Simulation summary

tetragonal Ca2InGaAs2 [P4mm, #99], P = 3 GPa | PBEsol | electronic density of states near the Fermi level (within about 0.2 eV) 0.303 states/eV per atom
rhombohedral Zr2GaC [R3m, #160] | HSE06 | computed band gap 0.00 eV
HfNbSi4C6 [Cm] | PBEsol | formation enthalpy 0.02 eV atom⁻¹
GeS2 [P42/nmc] | optB88-vdW (remark: doubtful: it includes the strain energy of another functional's geometry) | E − E(I-42d) 20.48 meV atom⁻¹
orthorhombic PdSe2F [C2221, #20], uniaxial [100] strain of +3%, laterally clamped | PBEsol+DMFT | largest paramagnetic-state d-shell local moment at long times 0.149 μ_B | maximum instantaneous local moment of a d shell 1.007 μ_B | quasiparticle mass enhancement factor m*/m_b 1.185
cubic NaYRuH6 [F-43m, #216] | PBEsol | computed lowest direct bandgap 2.506 eV
RuPb [Pm-3m] | LDA | computed band gap 0.00 eV
Cs2Be2Br5Cl [Cm] | PBEsol | static ε_r 6.0
rhombohedral InB4NAs4 [R3m, #160] | PBEsol | computed band gap 0.23 eV
monoclinic Pd3Pt5B4 [Cm, #8] | LDA (remark: doubtful: it includes the strain energy of another functional's geometry) | alloy formation enthalpy from the Pnnm parent compounds Pd2B and Pt2B -20.75 meV atom⁻¹
monoclinic Li2Ga2Se3Te [C2, #5] | LAK (remark: doubtful: it includes the strain energy of another functional's geometry) | formation enthalpy -0.97 eV atom⁻¹
tetragonal Y2N [I41/amd, #141] | r2SCAN | volume 20.8 Å³ per atom
CuInCl4 [I-4] | PET-OMAD-S (machine-learned potential) | bulk modulus B_0 5 GPa
tetragonal MoRu3Al2 [P4/mmm, #123], in the MoRu3Si2 lattice | r2SCAN | electronic density of states near the Fermi level (within about 0.2 eV) 0.614 states/eV per atom
tetragonal Ta5Fe [P4/mmm, #123], -1.2% (100) biaxial strain | PBEsol | net magnetization 0.07 μB/atom
Zr2AgIn [P4/mmm] | PBEsol | intrinsic resistivity at 300 K 25.8 uOhm cm
cubic Ti2MoCu [Fm-3m, #225] | PBEsol | volume 14.6 Å³ per atom
orthorhombic Sr2OsRuFe2Si4 [C222, #21] | PBEsol (remark: not the ground state; without LO-TO splitting) | highest phonon wavenumber at q = 0 (without LO–TO splitting) 431 cm^-1
CrB-type YGe | AM05 | electronic density of states near the Fermi level (within about 0.2 eV) 0.487 states/eV per atom | average Fermi velocity 4.697 10⁵ m/s
triclinic CuHg2GaSe3S [P1, #1] | PET-OMAD-S (machine-learned potential) | formation enthalpy -0.34 eV atom⁻¹
rhombohedral ZnHfS3 [R-3c, #167] | r2SCAN | reciprocal of the direction-averaged inverse hole effective mass 0.418 m0 | maximum zone-centre vibrational frequency of the computational cell 394.8 cm^-1
NiWO4 [P2/c], +1.5% biaxial strain in the (010) plane | PBEsol (remark: not the ground state) | lowest Γ-point phonon frequency excluding acoustic modes (imaginary reported as negative) 94.32 cm^-1
Mg3Hg2ZnTe6 [P3m1] | PET-MAD-S 1.6 (machine-learned potential) (remark: without LO-TO splitting) | highest phonon wavenumber at q = 0 (without LO–TO splitting) 283 cm^-1
SrAgZnGe2 [I-4m2] | r2SCAN+SOC (remark: doubtful: it includes the strain energy of another functional's geometry) | formation enthalpy -0.40 eV atom⁻¹